## Li4CuGa3 in R3m, No. 160
r²SCAN results
magnetic moment: 0.00 μB per atom